With r2SCAN ΔSCF, we obtain for a Zn atom (neighbours O at 1.97, 2.00 and 2.00 Å; H at 1.67 Å; nearest metal Zn at 3.02 Å; 1.67 Å from the defect) at an O vacancy holding two H (charge 0; as two H on metals; the missing O was bonded to 2 In and 2 Zn; nearest metals In at 2.0 Å, Zn at 2.1 Å, Zn at 2.2 Å, In at 2.9 Å and Ga at 3.1 Å) in amorphous mixed oxide of indium, gallium and zinc in the atomic proportions 1:1:4 (remark: not checked against measurements; a learned potential made the glass) a Zn 2p core-level shift (CLS) from the mean Zn binding energy in the pristine film of 0.30 eV. With LAK ΔSCF on r2SCAN geometries, we obtain for a random atom in amorphous Ga-Zn oxide (Ga:Zn = 1:5) (defect-free) (remark: not checked against measurements; a learned potential made the glass) an average Zn 2p binding energy shift of 14 sites with respect to the Zn average in the defect-free film of 0.06 eV, a ΔBE(Zn 2p) relative to the Zn mean in the defect-free film (min of 14 sites) of -0.70 eV, a shift in Zn 2p core-electron binding energy (ΔCEBE) from the Zn average of the film without defects, maximum of 14 sites of 0.91 eV, an intersite spread in the chemical shift of the Zn 2p photoelectron binding energy (1σ, 14 sites) of 0.40 eV, an avg. ΔBE(Zn 2p) (3 sites bonded to 3 O, vs. mean Zn BE of the defect-free film) of 0.66 eV and an avg. ΔBE(Zn 2p) (10 sites bonded to 4 O, vs. mean Zn BE of the defect-free film) of -0.10 eV.